First-principles data

- SrB2C6 [P6/mmm], temperature: 300: scattering in proportion to the density of states in r²SCAN with spin-orbit coupling Seebeck coefficient α (no doping, 300 K, 1/τ ∝ DOS) 6 uV/K
- LiTaIr2 [Fm-3m], temperature: 300: scattering in proportion to the density of states in r²SCAN with spin-orbit coupling Seebeck coefficient α (no doping, 300 K, 1/τ ∝ DOS) 29 uV/K
- CsInBiSb [C2/m], temperature: 300: scattering in proportion to the density of states in r²SCAN with spin-orbit coupling Seebeck coefficient α (no doping, 300 K, 1/τ ∝ DOS) -47 uV/K